When Ir3Au (#166) (under biaxial strain of +1% in the (0001) plane) is calculated with AM05, the N(E) within ~0.2 eV of EF is 0.946 states/eV per atom and the average vF is 5.085 10⁵ m/s.

We ran r2SCAN+D3(BJ)+SOC on La2RhCuC (P4/mmm) and found that its N(E) within ~0.2 eV of EF is 0.402 states/eV per atom.

When Ni2Ga2Sn (#164) ((0001) in-plane biaxial strain of -4.5%, no out-of-plane cell relaxation) is calculated with DFT (r2SCAN), the N(E) within ~0.2 eV of EF is 0.224 states/eV per atom, the E_strained − E_unstrained is 60.89 meV per atom and the direction-averaged in-plane stress σip (positive for tension) is -16.29 GPa.

We ran r2SCAN+rVV10 on LiMn3S4F2 (P-3m1) (+1% uniaxial strain along [11-20]) and found that its N(E) within ~0.2 eV of EF is 0.264 states/eV per atom, its spin polarization P close to the Fermi level is 94.09 %, its maximum local spin moment is 4.155 Bohr magnetons, its E_strained − E_unstrained is 0.406 meV per atom and its axial stress under uniaxial loading (tensile positive) is 0.866 GPa.